DFT results

Task: estimate the DFT (r2SCAN) result for TaNi2Al5 in I4/mmm (pressurized to 6 GPa).
Answer: mean atomic volume 13.2 Å³ per atom